cubic barium selenide (100)/trigonal beryllium fluoride (10-11) was studied in r²SCAN+rVV10 with HSE06 band edges, where its valence band step from BeF<sub>2</sub> to BaSe equals 6.88 eV and its conduction band step from BeF<sub>2</sub> to BaSe equals -1.52 eV.
cubic beryllium sulfide (110) covered by orthorhombic lanthanum borate (101) was studied in r²SCAN+rVV10, where its work of interfacial separation equals 0.867 J m-2, its closest atomic contact across the interface equals 1.58 angstrom and its potential step due to the interface dipole equals -1.21 eV.
Ir(111) on ZrO2(001) (baddeleyite structure) was studied in r²SCAN+rVV10 with HSE06 band edges, where its n-type barrier height equals 1.82 eV.
trigonal magnesium chloride (0001)/orthorhombic calcium sulfate (100) was studied in r²SCAN+rVV10 with HSE06 band edges, where its valence band step from CaSO<sub>4</sub> to MgCl<sub>2</sub> equals -0.190 eV and its conduction band step from CaSO<sub>4</sub> to MgCl<sub>2</sub> equals -1.41 eV.
Within r²SCAN, Ca<sub>2</sub>MgMn<sub>2</sub>As<sub>2</sub>O<sub>2</sub> in I4/mmm is found to have a ρ of 4.50 g cm⁻³, a decomposition energy ΔE<sub>d</sub> (compound minus competing phases) of 48 meV per atom and a cohesive energy of 4.48 eV per atom.
InSnTe<sub>2</sub> in P4/mmm was studied in r²SCAN, where its G-modulus equals 18 GPa and its E-modulus equals 48 GPa.
Within r²SCAN+rVV10, cubic silicon(111) covered by tetragonal magnesium fluoride (110), coincidence cell 3 is found to have a closest atomic contact across the interface of 1.87 angstrom.
Hg0.5Zn0.5Se/In0.4375Ga0.5625As on InP(110) was studied in HSE06+SOC (remark: this method failed a lab check: barrier for electrons), where its conduction band step from Hg<sub>0.5</sub>Zn<sub>0.5</sub>Se to In<sub>0.4375</sub>Ga<sub>0.5625</sub>As equals 0.250 eV.
monoclinic Ag<sub>2</sub>ZnSiS<sub>4</sub>(010) covered by cubic gallium phosphide (111)B was studied in r²SCAN+rVV10, where its work of interfacial separation equals 1.02 J m-2, its closest atomic contact across the interface equals 2.27 angstrom and its potential step due to the interface dipole equals -0.527 eV.
trigonal silica(10-10) covered by cubic rhodium(111) was studied in r²SCAN+rVV10, where its closest atomic contact across the interface equals 2.12 angstrom.
cubic zinc selenide (110) covered by cubic platinum(110) was studied in r²SCAN+rVV10 (remark: this method failed a lab check: work of separation), where its work of interfacial separation equals 2.09 J m-2.
Within r²SCAN+rVV10, Fm-3m KF(100) on Fm-3m MgS(100), fit 2 is found to have a work of interfacial separation of 0.369 J m-2, a closest atomic contact across the interface of 1.99 angstrom and a potential step due to the interface dipole of -2.84 eV.
cubic potassium oxide (111)/trigonal Sm<sub>2</sub>O<sub>2</sub>Se(01-11), coincidence cell 2 was studied in r²SCAN+rVV10 with HSE06 band edges (remark: 4f levels left out), where its valence band step from Sm<sub>2</sub>O<sub>2</sub>Se to K<sub>2</sub>O equals 0.744 eV and its conduction band step from Sm<sub>2</sub>O<sub>2</sub>Se to K<sub>2</sub>O equals 0.988 eV.
Ni<sub>9</sub>Ge<sub>2</sub>Si in P4/mmm (partner: Cu(001)) was studied in r²SCAN+rVV10, where its r2SCAN+rVV10 work of adhesion W<sub>ad</sub> with Cu(001) equals 4.98 J m-2 and its wetting ratio W<sub>ad</sub>/2γ with Cu(001) (r²SCAN+rVV10) equals 1.22.
a cubic platinum(100) contact on cubic zinc telluride (100) was studied in r²SCAN+rVV10 with HSE06 band edges (remark: this method failed a lab check: a barrier's change between two metals on one substrate), where its n-type barrier height equals 1.77 eV and its p-type barrier height equals 0.268 eV.
Within r²SCAN+rVV10 with HSE06 band edges, trigonal CaZn<sub>2</sub>As<sub>2</sub>(10-11)/hexagonal zinc oxide (10-10) is found to have a valence band step from ZnO to CaZn<sub>2</sub>As<sub>2</sub> of 2.55 eV and a conduction band step from ZnO to CaZn<sub>2</sub>As<sub>2</sub> of 1.24 eV.